{"compound": "TiAlN2", "space_group": "I41/amd, no. 141", "system": "F_i, F on the N site with the host atom pushed off it, p(HF) = p(H2) = 1 bar, assuming no compound formation", "method": "DFT-r2SCAN", "remark": "not checked against measurements", "common logarithm of the equilibrium F-to-host atom ratio in solid solution at 100 °C": -67.4, "common logarithm of the equilibrium F-to-host atom ratio in solid solution at 400 °C": -39.5, "common logarithm of the equilibrium F-to-host atom ratio in solid solution at 800 °C": -26.4}
{"compound": "W", "space_group": "Pm-3n, no. 223", "system": "F bound to a monovacancy, the lowest of the inequivalent W sites, vacancies in equilibrium, under 1 bar of F2, if no compound forms", "method": "r2SCAN+rVV10 on rescaled r2SCAN geometries", "remark": "not checked against measurements", "common logarithm of the equilibrium F-to-host atom ratio in solid solution at 100 °C": -36.9, "common logarithm of the equilibrium F-to-host atom ratio in solid solution at 400 °C": -22.0, "common logarithm of the equilibrium F-to-host atom ratio in solid solution at 800 °C": -15.0}
{"compound": "TaN", "space_group": "P-62m, no. 189", "system": "F_i, at 1 bar F2, assuming no compound formation", "method": "DFT-r2SCAN", "remark": "not checked against measurements; beyond the dilute limit, so only a formal value", "common logarithm of the equilibrium F-to-host atom ratio in solid solution at 100 °C": 9.9, "common logarithm of the equilibrium F-to-host atom ratio in solid solution at 400 °C": 3.2, "common logarithm of the equilibrium F-to-host atom ratio in solid solution at 800 °C": 0.2}